First-principles data

## LiGaS2 [Fdd2]
GGA-PBEsol results
relative energy vs. Pmn21 ordering: -93.81 meV per atom